Simulation summary

alpha-quartz GeO2 | PBE | calculated energy gap: 3.08 eV; vs expt.: band gap = 6.6 eV (hexagonal, quartz type)
WAsI (P-6m2), at p = 3 GPa | PBE+D3(BJ) | calculated energy gap: 0.00 eV